r2SCAN+U gives MgZnCoF6 (space group P-31c) a mean Bader charge (Mg) of 1.81 e, a mean Bader charge (Zn) of 1.52 e, a mean Bader charge (Co) of 1.54 e and a mean Bader charge (F) of -0.81 e.
r2SCAN meta-GGA predicts that MgNi2Zn2 (space group P4/mbm) has a mean Bader charge (Mg) of 1.54 e, a mean Bader charge (Ni) of -0.67 e and a mean Bader charge (Zn) of -0.11 e.